Computed values

Compound & Space group & Case & Theory & Remark & net magnetization [μ_B/atom] \\
\hline
Mn$_{2}$CoFe$_{3}$ & C2/m, monoclinic & - & HSE06 & doubtful: the run may have ended in a false, metastable or unconverged electronic or spin state & 1.86 \\
NiSmSi & I4$_{1}$md, tetragonal & - & PBEsol+U & - & 1.78 \\
IrSm$_{5}$LaSe$_{2}$ & Amm2, orthorhombic & - & PBEsol & - & 3.62 \\
VAg$_{3}$Sc$_{3}$Te$_{8}$ & R$\bar{3}$m, rhombohedral & - & r²SCAN & - & 0.11 \\
Ni$_{7}$Sb & Fm$\bar{3}$m, cubic & - & GAM & - & 0.31 \\
VIn$_{2}$F$_{6}$ & C2/m, monoclinic & collinear AFM, moments changing sign from one (001) plane to the next & BEEF-vdW & - & 0.00 \\
IrFeMg & Imma, orthorhombic & uudd state & r²SCAN & - & 0.00 \\
PdFeS$_{2}$ & P$\bar{6}$m2, hexagonal & - & LDA & - & 0.00 \\
LiNi2 & Pnma & on the lattice of MgNi2 & AM05 & - & 0.31 \\
PtMn$_{3}$ & P$\bar{4}$m2, tetragonal & +1.6% [100] uniaxial strain & r²SCAN & - & 0.00 \\
Sb4MnSe8 & R-3m & - & HSE06 & - & 0.32 \\
Al$_{2}$Co$_{4}$NiCr & R$\bar{3}$m, rhombohedral & - & PBEsol & - & 0.68 \\